First-principles data

formula, space group, system, expt., functional, result
spinel cadmium chromium selenide, Fd-3m, "neutral Cd-on-Cr antisite defect, 28-atom cell, chemical potentials of the pure elements", -, MACE-MPA-0 (machine-learned potential), E_form 0.73 eV
wurtzite InN, P63mc, "(11-20) surface, 5.3 Å film", InN (P63mc): electron affinity 5.8 eV, PBE, EA 4.81 eV
ordered Cd0.5Zn0.5Te, P-4m2, -, -, PBEsol, unit-cell parameter a 4.417 Å; c-axis length 6.297 Å
D03 trimanganese silicide, -, "neutral Mn-on-Si antisite defect, manganese-rich, 32 atoms/cell", -, PET-OMat-S (machine-learned potential), E_form 0.31 eV